orthorhombic V3Al (010) surface (Cmmm), 8.5 Å thick film by PBEsol => surface energy γ 2.1 J/m²
Pb2CdSeTe2 (C2/m), (110) surface, 8.3 Å film by r²SCAN => surface energy γ 0.2 J/m²
tetragonal VGeO4 (110) surface (I4_1md), 8.9 Å thick film by CHGNet 0.3.0 (machine-learned potential) => surface energy γ 0.5 J/m²
tetragonal ordered Mg0.5Cd0.5S0.5Se0.5 (110) surface (P4/mmm), 16.3 Å thick film by vdW-DF3-opt1 (remark: doubtful: it includes the strain energy of another functional's geometry) => surface energy γ 0.4 J/m²